Calculated properties

We ran r²SCAN+rVV10 on KNaGa2Bi2Sb6 in Pmn2_1 and found that its computed band gap is 0.49 eV.

We ran hybrid DFT (HSE06) on HgGe5Si2SbAs in P3m1 and found that its computed band gap is 0.40 eV.